Simulation summary

HISS run on AlBN2 in Pc, (010) surface, 16.9 Å film finished: ionization potential = 6.08 eV
r2SCAN meta-GGA run on TiMn₂O₆ in P3̄1m, (101̄0) face, 12.4 Å film (remark: not the ground state) finished: ionization potential = 5.87 eV
HSE12s run on Te₂As₂S in R3̄m, atomically thin sheet, 2 layers finished: ionization potential = 5.10 eV
r2SCAN meta-GGA run on UBi₂O₆ in P3̄m1, (112̄0) face, 7.7 Å film finished: ionization potential = 5.61 eV
MS-PBEl run on FrNaH2 in P4/nmm, (100) surface, 9.0 Å film finished: ionization potential = 3.73 eV
HSE06 hybrid DFT run on CsSnSe3 in P-1, (100) surface, 5.9 Å film finished: ionization potential = 5.40 eV
HSE06 hybrid DFT run on ordered In₀.₂Ga₀.₆Al₀.₂Sb in Cm, (010) face, 6.6 Å film finished: ionization potential = 5.04 eV
r2SCAN+D3(BJ) run on YAsS₄ in P1̄, atomically thin sheet, 2 layers finished: ionization potential = 6.78 eV
HSEsol+SOC run on HfO2 in Pbcn, (100) surface, 9.8 Å film finished: ionization potential = 8.49 eV
HSE06 hybrid DFT run on ordered Cd₀.₄Zn₀.₆S₀.₈Se₀.₂ in I4̄m2, (100) face, 5.9 Å film finished: ionization potential = 6.22 eV
optB88-vdW run on ordered Sn₀.₅Ge₀.₅O₂ in I4₁md, (100) face, 9.8 Å film finished: ionization potential = 7.22 eV
HSE06 hybrid DFT run on Mo₃S₂SeTe₃ in Cm, atomically thin sheet, 2 layers (remark: doubtful) finished: ionization potential = 5.75 eV
N12-SX run on CdZnS2 in Pmn21, (110) surface, 13.7 Å film finished: ionization potential = 6.43 eV
HISS run on TaWReS6, sheet finished: ionization potential = 6.38 eV
rVV10 run on TaMoSe₄ in Cm, atomically thin sheet, 1 layer finished: ionization potential = 5.47 eV
r2SCAN meta-GGA run on ordered Sn₀.₂Ge₀.₄Si₀.₄ in C2/m, (100) face, 10.1 Å film, hydrogen-capped finished: ionization potential = 4.67 eV